Computed values

Crystal  Space group  Functional  Long-wavelength refractive index  ion-clamped dielectric constant  Real refractive index (589 nm)  Double refraction at long wavelengths  Birefringence value (Δn) at λ = 589 nm  Abbe no.
potassium praseodymium actinium selenide K3PrAc2Se6  C2/m  r²SCAN+rVV10 shifted to the HSE06 gap  2.21  4.89  2.34  0.115  0.151  12